Calculated properties

sodium gold niobium oxide (Na₃AuNb₂O₄) in No. 166 | r2SCAN meta-GGA | ρ_calc: 6.84 g/cm3 | formation energy with respect to competing phases: 52 meV per atom | cohesive energy of the solid: 5.08 eV/atom | DOS at the Fermi level: 0.06 per eV per atom